ErFe2Si2 [No. 139] / r2SCAN meta-GGA / optical dielectric constant (real part, 633 nm): 1.6 / imaginary relative permittivity (2nk) at 633 nm: 15
ZrRhAuZn [I-4m2] / r2SCAN meta-GGA / optical dielectric constant (real part, 633 nm): 7.1 / imaginary relative permittivity (2nk) at 633 nm: 28